{"compound": "LiZnN (lithium zinc nitride)", "space_group": "F-43m", "method": "DFT (r2SCAN)", "centre of the most intense infrared absorption band [cm⁻¹]": 344, "IIR of the strongest band [km/mol]": 1173, "IR intensity summed over all modes [km/mol]": 2103, "highest infrared-active longitudinal optical mode frequency [cm⁻¹]": 614}